Computed values

| Formula | Symmetry | Case | Functional | Remark | Result |
|---|---|---|---|---|---|
| Ta₃V₈Au | P3m1, trigonal | Sc_{Ta} (next to 3 Au, 1 Ta and 12 V), x_Sc = 16.7% | HSE06 | - | density of states within about 0.4 eV of the Fermi level 0.655 states/eV per atom |
| Rh₂NiGa₃ | P4/mmm, tetragonal | Sn_{Ga} (14-fold site), 1-in-12 replacement | r2SCAN | - | density of states within about 0.4 eV of the Fermi level 0.432 states/eV per atom |
| Ru₂Rh₂Co₃ | Cm, monoclinic | - | PBEsol | - | density of states within about 0.4 eV of the Fermi level 1.247 states/eV per atom; spin polarisation near the Fermi level -22.53 %; largest spin moment on one atom 1.805 μB |
| Ti₃FeAl₃Si₂ | P-62m, hexagonal | substitutional vanadium impurity at the titanium site, x_V = 11.1% | PBEsol | - | density of states within about 0.4 eV of the Fermi level 0.776 states/eV per atom |
| Mg₂LaCo₉ | R-3m, rhombohedral | Fe_{Co} (6-fold site), x_Fe = 11.1% | r2SCAN | - | density of states within about 0.4 eV of the Fermi level 0.895 states/eV per atom; spin polarisation near the Fermi level -68.19 %; net spin moment of the cell 14.5 μB; largest spin moment on one atom 2.659 μB |
| YAuIn | P31m, trigonal | neutral V_{Au} (next to 6 In and 3 Y), simulation box of 27 atoms | PBEsol | - | density of states within about 0.4 eV of the Fermi level 0.469 states/eV per atom |
| Ir₃Si | I4/mcm, tetragonal | - | PBEsol | - | density of states within about 0.4 eV of the Fermi level 0.584 states/eV per atom |
| Y₅Zr₃N₈ | R-3m, rhombohedral | neutral V_{Y} (site 1 of 3), simulation box of 32 atoms | PBEsol | - | density of states within about 0.4 eV of the Fermi level 0.134 states/eV per atom |
| Ti4C2GeSn | P-6m2 | In substituting for Sn, 1 in 4 | PBEsol | - | density of states within about 0.4 eV of the Fermi level 0.416 states/eV per atom |
| Ni₅GaAs | P4/mmm, tetragonal | Co_{As}, 1-in-4 replacement | HISS | doubtful: the cell isn't fully relaxed | density of states within about 0.4 eV of the Fermi level 0.245 states/eV per atom; spin polarisation near the Fermi level -6.45 %; net spin moment of the cell 8.336 μB; largest spin moment on one atom 2.010 μB |
| Zr₃SiS₈ | P-3m1, trigonal | - | LDA | - | density of states within about 0.4 eV of the Fermi level 0.212 states/eV per atom; shear modulus (Hill average) 26.11 GPa; Young's modulus (Hill average) 66.28 GPa; elastic constant C11 149.5 GPa; elastic constant C12 35.20 GPa; elastic constant C13 18.56 GPa |
| TiTa₃ | P4/mmm, tetragonal | neutral V_{Ta} (next to 4 Ta and 4 Ti), simulation box of 32 atoms | BEEF-vdW | - | density of states within about 0.4 eV of the Fermi level 1.468 states/eV per atom |
| Hf₅Te₄ | I4/m, tetragonal | Sb_{Hf} (12-fold site), 1-in-15 replacement | r2SCAN+SOC | - | density of states within about 0.4 eV of the Fermi level 0.508 states/eV per atom |
| Hf₂TaSe₄Te₂ | P3m1, trigonal | - | HSE06+D3(BJ) | - | density of states within about 0.4 eV of the Fermi level 0.262 states/eV per atom |
| V₅Se₄ | I4/m, tetragonal | Zr_{V} (12-fold site), 1-in-15 replacement | vdW-DF2 | - | density of states within about 0.4 eV of the Fermi level 0.735 states/eV per atom |
| NiCuS4 | - | P substituting for S (site 2 of 2) in a sheet, 1 in 24 | PBEsol | - | density of states within about 0.4 eV of the Fermi level 0.368 states/eV per atom |
| Pd₃Bi₃Sb | R-3, rhombohedral | Pb_{Bi}, 1-in-12 replacement | vdW-DF-C09 | - | density of states within about 0.4 eV of the Fermi level 0.461 states/eV per atom |
| Mn2Pd6Sn | P-1 | - | PBEsol | - | density of states within about 0.4 eV of the Fermi level 0.558 states/eV per atom; largest spin moment on one atom 3.797 μB |
| YCo2Ga2 | I4/mmm | Ta substituting for Y, 1 in 5 | r2SCAN+rVV10 | - | density of states within about 0.4 eV of the Fermi level 0.604 states/eV per atom |
| Ru₃Ga | P6₃/mmc, hexagonal | - | PBEsol | doubtful: the average over energy may be far from the value at the Fermi level itself, and can even change the other way | density of states within about 0.4 eV of the Fermi level 1.296 states/eV per atom |
| Mg4CuGa | C2/c | neutral Cu-on-Ga antisite, 24-atom cell | PBEsol | - | density of states within about 0.4 eV of the Fermi level 0.381 states/eV per atom |
| γ-molybdenum monocarbide | - | Ta_{Mo}, 1-in-18 replacement | rev-vdW-DF2 | - | density of states within about 0.4 eV of the Fermi level 0.261 states/eV per atom |
| Hf₂PdSb₃ | P-4m2, tetragonal | Zn_{Pd}, 1-in-4 replacement | HSE06 | - | density of states within about 0.4 eV of the Fermi level 0.371 states/eV per atom |
| Hf5Zn | Cmmm | Mo substituting for Hf (site 1 of 3), 1 in 30 | PBEsol | - | density of states within about 0.4 eV of the Fermi level 1.000 states/eV per atom |
| Ni3Ti-type TiPt₃ | - | Cu_{Pt} (site 2 of 2), 1-in-24 replacement | PBEsol | - | density of states within about 0.4 eV of the Fermi level 0.568 states/eV per atom |
| TaNb₁₄Ir | Cmmm, orthorhombic | neutral V_{Nb} (site 3 of 6), simulation box of 32 atoms | PBEsol | - | density of states within about 0.4 eV of the Fermi level 1.173 states/eV per atom |
| BaMgZn₂Al₂ | P-3m1, trigonal | - | PBEsol | - | density of states within about 0.4 eV of the Fermi level 0.465 states/eV per atom |
| YFeIn₅ | Pmmm, orthorhombic | - | TASK | - | density of states within about 0.4 eV of the Fermi level 0.327 states/eV per atom; largest spin moment on one atom 2.661 μB |
| TaNbCo4Al2 | P4/mmm | - | LAK | - | density of states within about 0.4 eV of the Fermi level 0.225 states/eV per atom; spin polarisation near the Fermi level 90.19 %; largest spin moment on one atom 1.273 μB |
| BaPd₂Ge | P6₃/mmc, hexagonal | neutral V_{Pd}, simulation box of 32 atoms | LDA | - | density of states within about 0.4 eV of the Fermi level 0.574 states/eV per atom |
| Ni₄AlGe | Pmc2₁, orthorhombic | neutral Al_{Ge}, simulation box of 24 atoms | HISS | - | density of states within about 0.4 eV of the Fermi level 0.299 states/eV per atom |
| Ti₄ZnGa₁₁ | P4mm, tetragonal | Nb_{Ti} (site 3 of 4), x_Nb = 25% | TASK | - | density of states within about 0.4 eV of the Fermi level 0.249 states/eV per atom |